Simulation summary

1. HfZr3C4 [Pm-3m], Ti substituting for Zr, 1 in 12: r²SCAN lattice constant a 4.673 Å, mean dopant-site bond length (CN = 6) 2.288 Å, relative change in mean atomic volume -1.308 %
2. Mo4S3Te5 [Pm]: rev-vdW-DF2 lattice constant a 5.826 Å, unit cell dimension b 3.390 Å, c lattice constant 13.93 Å